DFT results

| formula | space group | functional | result |
|---|---|---|---|
| CrCu<sub>3</sub>As<sub>2</sub> | P-4m2, tetragonal | r²SCAN+rVV10 | net moment 0.4 μB per atom |
| MgZrAuPd | F-43m, cubic | RPA@r²SCAN | energy of formation -0.6 eV per atom |